DFT results

TiNiBa2O6 (P-3m1) by r2SCAN+rVV10 => ΔH_f -2.68 eV/atom
LiTe (Cmcm) by r2SCAN+rVV10, for the best-conducting or the mean polarisation => photon energy at which the interband ε_2 reaches 1 for the best-conducting or the mean polarization 0.83 eV, lowest plasmon energy for the most conductive or the average polarisation 3.75 eV
GdCaNaF6 (P3) by DFT (r2SCAN) => ΔH_f -4.06 eV/atom
YNaGe2N4 (I-4) by DFT (LDA) => calculated E_g (direct) 3.03 eV
Li3H2F (Cmc2_1) by DFT (r2SCAN) => ion-clamped dielectric constant (r²SCAN) 2.56
CsGeBrCl2 (P31) by r2SCAN+rVV10 (remark: without LO-TO splitting) => highest Γ-point phonon frequency 281 cm^-1
RhLi7 (Fm-3m) by PBEsol with the coupling to phonons => γ 10.99 mJ/(mol K²)
Pd4Y3Ca (Im-3m) by DFT (r2SCAN) => flat-surface solar absorptance 37 %, plasmonic FOM (−Re ε/Im ε) at 633 nm 0.99, 633 nm reflectivity 66 %, T_vis (daylight, 10 nm thick film) 50 %, polarization-dependent reflectance difference (633 nm) 0 points, ratio of the second-largest to the largest principal plasma energy 1
YLiSe2 (R-3m) by r2SCAN+rVV10 => ρ_calc 4.62 g/cm³, E_hull (compound itself excluded from the hull) -60 meV atom⁻¹, cohesive energy (E_coh) 4.81 eV/atom
ScOBr (P4/nmm) by DFT (r2SCAN) => ΔH_f -3.00 eV/atom
Hg2Zn3C4N4Cl2 (C222) by hybrid DFT (HSE06) => calculated bandgap 4.51 eV
CaZnBeN2 (Fmmm) by DFT (r2SCAN) => calculated E_P at the smallest direct gap 0.01 eV
Cs2SbO6P (Cmcm) by hybrid DFT (HSE06) => calculated E_g (direct) 4.47 eV
NbTi3Sb2 (P-4m2) by DFT (PBEsol) => mean atomic volume 18.5 Å³/atom
ScTlO2 (P6_3/mmc) by DFT (r2SCAN) => mean atomic volume 14.6 Å³/atom
sulvanite-type copper vanadium telluride (P-43m), temperature: 300, carriers: electrons, doping: 19 by r2SCAN's bands with HSE06's correction to the gap (with spin-orbit coupling) => calculated band-gap energy (incl. SOC) 1.07 eV
caesium nitrite (Amm2) by r2SCAN+rVV10 => total magnetic moment per atom 0.00 μB per atom
BiNaK2 (P6_3/mmc) by HSE06 with spin-orbit coupling => E_inv (HSE06, negative for inverted bands) -0.13 eV, SOC-included electronic gap at the HSE06 level 0.00 eV, topological gap (HSE06) 0.00 eV
RbSO3Br (P-3m1) by DFT (r2SCAN) => total magnetic moment per atom 0.00 μB per atom
rubidium calcium hydride (Pm-3m) by the Bethe-Salpeter equation (on r2SCAN's bands) => BSE binding energy of the lowest singlet exciton 0.849 eV, splitting between the lowest singlet and the lowest bright exciton 77 meV, total oscillator strength of the lowest bright exciton 9.09 per nm³, oscillator strength f of the lowest-energy bright exciton, maximized over light polarization 9.1 per nm³, singlet–triplet energy gap ΔE_ST 370.4 meV
ThTa2O7 (C2/m) by DFT (r2SCAN) => total magnetic moment per atom 0.00 μB per atom
Pt2As3P (R-3) by DFT (r2SCAN) => mean atomic volume 17.5 Å³/atom
AlCd2Li2P3 (Imm2) by hybrid DFT (HSE06) => calculated bandgap 2.01 eV
ScZn2RbS4 (P-3m1) by DFT (r2SCAN) => mean atomic volume 22.0 Å³/atom
iridium tribromide (R-3) by r2SCAN, of the electrons alone, at long wavelengths => n_max − n_min 0.371, refractive index (RI) 2.358
KLi2NbS4 (I-42m) by DFT (r2SCAN) => ΔH_f -1.37 eV/atom
CaNb2O11P2 (C2/c) by DFT (r2SCAN) => maximum directional lattice thermal conductivity at 300 K from the Boltzmann transport equation with r2SCAN 3.53 W m-1 K-1, mean free path above which phonons carry half of the heat at 300 K (Boltzmann transport, r²SCAN) 13.4 nm, isotopically pure average lattice thermal conductivity at 300 K (r2SCAN, BTE) 2.91 W m-1 K-1, four-phonon scattering fraction for heat-carrying modes at 300 K from the Boltzmann transport equation with r2SCAN 12 %
InSCl (Pmmn) by hybrid DFT (HSE06) => calculated bandgap 2.62 eV
Ga2Li (F-43m) by DFT (r2SCAN) => total magnetic moment per atom 0.00 μB per atom
CdSb2O4 (C2/m) by r2SCAN+rVV10 => electron effective mass 0.77 m_0
CaLi2TeI2 (R3m) by an independent-particle absorption spectrum (r2SCAN+rVV10, shifted to HSE06's gap) => birefringence at a wavelength of 589 nm 0.038, n at 589 nm 2.10, calculated blueshift of the optical absorption onset from the electronic band gap 0.58 eV
OsPS (P2_1/c), temperature: 300 by DFT (r2SCAN) => maximum directional lattice thermal conductivity at 300 K from the Boltzmann transport equation with r2SCAN 44.88 W m-1 K-1, lowest directional κ_L at 300 K (r2SCAN) 39.25 W m-1 K-1, κ_ph anisotropy (most conductive over least conductive direction) at T = 300 K in r2SCAN 1.1, isotopically pure average lattice thermal conductivity at 300 K (r2SCAN, BTE) 43.90 W m-1 K-1, mode-averaged phonon linewidth normalized by frequency at 300 K with the r2SCAN meta-GGA 0.3 %, four-phonon scattering fraction for heat-carrying modes at 300 K from the Boltzmann transport equation with r2SCAN 1 %